Simulation summary

formula  symmetry  system  method  remark  result
Co$_8$V  I4/mmm  (110) facet, film 5.2 angstroms in thickness  PBEsol+DMFT  -  largest long-lived d-shell local moment in the paramagnetic state 1.051 μ_B; largest instantaneous d-shell magnetic moment 1.865 μ_B; mass enhancement factor 2.734
Al$_6$AgNiTi$_4$  Imm2  neutral interstitial oxygen (O$_{\mathrm{i}}$), 24-atom supercell, referenced to the pure elements  optB86b-vdW  doubtful: it includes the strain energy of another functional's geometry  defect formation enthalpy ΔH$_f$ -3.0 eV
Sc4N2Te3  Pnma  Bi substituting for Te (4-fold site), 1 in 12  PBEsol  -  calculated widest DOS gap near the Fermi level E$_F$ 0.429 eV; calculated energy of the lowest unoccupied state relative to the highest occupied state 0.000 eV
PuZnGa  Imma  -  PBEsol  -  mean separation ⟨d⟩ between gallium and its 6 closest neighbors 2.704 angstrom
Al2AsSb  I-42d  Pb substituting for Al, 1 in 20  HSE06  doubtful: a missing or small moment may come from starting with too little spin, or none  calculated energy of the lowest unoccupied state relative to the highest occupied state 0.000 eV
Mg7Sb  Fm-3m  Mn substituting for Mg (next to 12 Mg), 1 in 28  PBEsol  -  DOS near E$_F$ (about ±0.4 eV) 0.441 states/eV per atom; near-E$_F$ spin polarization -11.34 %; total magnetic moment per cell 3.56 μ_B; largest local magnetic moment (spin contribution) 3.605 μ_B
Ag$_3$SiF$_7$  Cm  gallium substituting for silicon (Ga$_{\mathrm{Si}}$), sublattice concentration 1/4  PBEsol  -  a 8.494 angstrom; b lattice parameter 7.133 angstrom; lattice parameter c 5.745 angstrom; doped-site bond distance d$_{avg}$, averaged over the 6 nearest neighbours 1.910 angstrom; relative change in volume per atom -1.224 %
AlAg$_2$Pd$_2$  I4/mmm  (110) facet, film 6.1 angstroms in thickness  HSE06  doubtful  DOS near E$_F$ (about ±0.2 eV) 0.209 states/eV per atom
Zn$_3$AuMg$_4$  R$\bar{3}$m  palladium substituting for gold (Pd$_{\mathrm{Au}}$), sublattice concentration 1/4  LDA  -  DOS near E$_F$ (about ±0.4 eV) 0.298 states/eV per atom
NbCo3  -  (0001) film, about 14 Å thick, with Rh for the outermost Co  HSE06  -  DOS near E$_F$ (about ±0.2 eV) 0.533 states/eV per atom
Bi5SbSe2Te7  P1  Br substituting for Se (next to 6 Bi), 1 in 4  LDA  doubtful: it includes the strain energy of another functional's geometry  energy of substitution -0.3 eV
ZnHg$_3$CdS$_5$  Cm  -  r2SCAN  -  a 7.090 angstrom; b lattice parameter 4.094 angstrom; lattice parameter c 17.08 angstrom
Sr2PdIn2Sn4  I4/mmm  neutral Pd interstitial, 36-atom cell, from the pure elements  r2SCAN  -  defect formation enthalpy ΔH$_f$ 0.0 eV
A15 PdV$_3$  -  molybdenum substituting for vanadium (Mo$_{\mathrm{V}}$), sublattice concentration 1/24  rMS-RPBEl  doubtful: it includes the strain energy of another functional's geometry  energy of substitution 0.3 eV
InNiNb$_4$C$_2$  P$\bar{6}$m2  -  r2SCAN  -  DOS near E$_F$ (about ±0.2 eV) 0.478 states/eV per atom
CuRhTi$_6$  Fmmm  silver substituting for copper (Ag$_{\mathrm{Cu}}$), sublattice concentration 1/4  r2SCAN  -  a 6.091 angstrom; b lattice parameter 6.088 angstrom; lattice parameter c 13.68 angstrom; doped-site bond distance d$_{avg}$, averaged over the 8 nearest neighbours 2.739 angstrom; relative change in volume per atom 0.994 %